Measurements on Ag (Fm-3m) find a bulk modulus of 105 GPa. Within r²SCAN0, Ag is found to have a bulk modulus of 94 GPa.